When V_O with 2 added H near the a-SiO2/a-InGaZnO4 interface (distance from interface 1 into the amorphous SiO2: 5.6 Å) is calculated with r2SCAN (remark: one site in one model; the passivant doesn't stay bonded at the defect; includes a wider rearrangement of the stack; an unsure charge correction; not checked against measurements), the passivation energy with respect to molecular H2 for EF at midgap of amorphous InGaZnO4 (exothermic < 0) is -2.68 eV.

When the point defect Ti_Zr in baddeleyite (zirconia) (charge -2, spin 1, about C1 symmetry, nucleus: O with 3 Zr at 2.11 to 2.19 Å and 1 Ti at 2.31 Å, 2.31 Å from the atom with the most spin) is calculated with r2SCAN on HSE06 geometries (remark: in a test radical the isotropic part was over 25% off the all-electron value), the ¹⁷O hyperfine coupling (Axx + Ayy + Azz)/3 is 0.14 MHz and the A_dip(¹⁷O) (A∥ = A_iso + 2A_dip) is 0.53 MHz.

We ran ωB97M-V/C-PCM//B3LYP-D4 on the aqueous cleavage of the Si-O bond of SiH-O at a corner of the cage Si4O6, whose other corners bear H (a cluster model of hydrogen silsesquioxane) by HF2⁻ (3 further explicit waters, etchant at 1 mol/L, associative path) (remark: this method missed its lab check; the change with temperature is unreliable; rough, as its top isn't a saddle) and found that its log10 of the per-bond transition state theory rate in s⁻¹ at 80 °C in 1 M etchant is 5.8.

We ran optB86b-vdW on r2SCAN geometries on tantalum impurity atoms dissolved in Ti2N (dititanium nitride) (P42/mnm) (chemical potentials bounded by the elemental phases or spontaneous vacancy formation, competing compounds not considered) (remark: not checked against measurements) and found that its equilibrium interstitial diffusion activation energy Q in the Ti-rich limit, measured from its lowest-energy site is 6.08 eV and its equilibrium interstitial diffusion activation energy Q in the N-rich limit, measured from its lowest-energy site is 8.26 eV.

We ran RPBE//rev-vdW-DF2 on AlH2(acac) adsorbed on the Ir(111) surface (acac: acetylacetonate) (remark: the same calculation in rev-vdW-DF2 missed its lab check on binding energies; a bond is so stretched that an adsorbate may be little more than its pieces) and found that its free energy of adsorption with harmonic vibrational contributions at 200 °C and 10 Pa is -1.33 eV, its free energy of adsorption with harmonic vibrational contributions at 300 °C and 10 Pa is -1.05 eV and its free energy of adsorption with harmonic vibrational contributions at 400 °C and 10 Pa is -0.78 eV.

We ran optB88-vdW on rev-vdW-DF2 geometries on an ordered monolayer of the aminosilane C10H17NSi (O-H* + R-SiMe2(NMe2) → O-SiMe2R* + HNMe2, R = phenyl) on hydroxylated (0001) surface of α-Al2O3 with a bridging OH coverage of 15.3 per nm² (remark: this kind of calculation missed its lab check; at one density or more, includes a rearrangement of the surface) and found that its surface coverage that minimizes the energy per molecule (out of 2.04, 2.56 and 3.41) is 2.04 molecules/nm².

We ran PBE0-D3(BJ) on the gas-phase reaction ReF2 → ReF + F (remark: a ground state's spin is unsure) and found that its BDE at 298 K is 556.3 kJ mol⁻¹ and its reaction entropy change at 298 K, 1 bar is 128 J/(mol K).

We ran r2SCAN+rVV10//rev-vdW-DF2 on F adatom overlayer on Rh(211) (surface cell area 1.07 nm²) (remark: the slab's lower magnetic state isn't used) and found that its average formation energy per adsorbed species at 0.9 per square nanometre, relative to F2 in the gas phase is -3.40 eV, its average formation energy per adsorbed species at 3.7 per square nanometre, relative to F2 in the gas phase is -3.24 eV, its average formation energy per adsorbed species at 5.6 per square nanometre, relative to F2 in the gas phase is -3.09 eV, its average formation energy per adsorbed species at 7.5 per square nanometre, relative to F2 in the gas phase is -3.00 eV, its average formation energy per adsorbed species at 9.4 per square nanometre, relative to F2 in the gas phase is -2.90 eV and its average formation energy per adsorbed species at 13.1 per square nanometre, relative to F2 in the gas phase is -2.73 eV.

When tetragonal (P42/nmc) HfO2 with Lu on 12.5% of the cation sites and Nb on 12.5% of the cation sites (stress-free, one quasi-random Hf24Lu4Nb4O64 cell) is calculated with r2SCAN (remark: the same calculation in r2SCAN+rVV10 missed its lab check; the tetragonal cell is distorted, and is tetragonal only on average), the mean static dielectric constant at fixed strain is 41.1, the lowest principal low-frequency permittivity at constant strain, electronic plus ionic is 20.5, the intermediate principal component of the static permittivity tensor (clamped) is 48.3 and the greatest principal value of the static relative permittivity tensor at zero strain change is 54.6.

We ran HSE06 on Mn on Si's site in 4H-SiC (P63mc) (4H polytype, charge -1, spin 2, on the quasi-cubic site of Si, about Cs symmetry, nucleus: Mn with 4 C at 2.01 to 2.04 Å, part of the defect and with the most spin) (remark: transition-metal guests' couplings missed their lab check; the orbital term is left out, and may be large) and found that its lowest-magnitude ⁵⁵Mn principal HFCC Aii is -39.2 MHz, its ⁵⁵Mn principal hyperfine coupling constant of intermediate magnitude is -67.9 MHz, its ⁵⁵Mn principal hyperfine coupling constant (largest in magnitude) is -115 MHz and its contact hyperfine coupling of manganese-55 arising from core spin polarization is -233 MHz.

We ran r2SCAN + Landauer transport on asymmetric coincidence-site-lattice boundary Σ23 (5 -14 3)/(-5 -13 6) in bcc Mo, misoriented by 40.5°, with interstitial O (rank 2 among 86 sites, lowest MLIP energy first, solute density 0.66 nm⁻²) (remark: this method missed its lab check on pure metals' clean boundaries) and found that its solute-induced increase in specific grain boundary resistance is 0.052 fΩ m², its areal resistance is 0.979 fΩ m², its mean electron reflection probability for incidence from the (5 -14 3) grain is 54.7 %, its mean electron reflection probability for incidence from the (-5 -13 6) grain is 54.1 % and its G/A (Landauer) is 0.5554 ×10¹⁵ S/m².

We ran RPBE ΔSCF on r2SCAN+rVV10 geometries on a C atom (in C3H9AlN; bonded to 3 H and N; one of 3 alike) of reacted AlH3(NMe3) (split into C3H11AlN (on O and Ru) and H (on Ru)) on (2×2)-O/Ru(0001) (0.25 ML, hcp hollow) (at a coverage of 0.99/nm²) (remark: not checked against measurements; other products may be lower; the hole is probably overscreened in this small cell) and found that its core-level C 1s binding-energy shift (relative to C bonded to 3 H and N in gaseous AlH3(NMe3), after adding the adsorbate-free surface's work function) is 0.17 eV.

We ran r2SCAN+rVV10 on one H2S molecule on free-standing pristine hexagonal bilayer SiO2 and found that its ZPE correction (permeation TS minus free-gas reference) is 0.103 eV.

When free-standing hexagonal BN monolayer with one B atom replaced by In is calculated with HSE06 (remark: such sites, shapes and spins missed their lab check), the total spin moment, charge state -2 is 0.0 Bohr magnetons, the nearest-neighbour In–N distance in charge state -2 is 2.23 angstrom and the net Bader charge of In in the -2 charge state is 0.51 e.

When the gas-phase ion-pair dissociation e⁻ + ZrCl3I → ZrCl3⁺ + I⁻ + e⁻ is calculated with B2GP-PLYP-D3(BJ)//ωB97X-D3(BJ) (remark: not checked against measurements), the thermodynamic threshold energy at 0 K is 8.47 eV.

We ran PBEsol ΔSCF on r2SCAN+rVV10 geometries on a surface Al atom (bonded to 6 Ni and 2 Al, and to Ga of the adsorbate; 0.2 Å above the adsorbate-free surface's top heavy atom) beside intact adsorbed GaEt3 on clean NiAl(110) (at a coverage of 1.08/nm²) (remark: its lab check passed, but had no case like this; its calibration, in a metal, may not carry over; at best metastable, as a reacted form is lower) and found that its aluminum 2p3/2 electron binding energy below the Fermi level after calibration against a single experimental peak is 72.84 eV.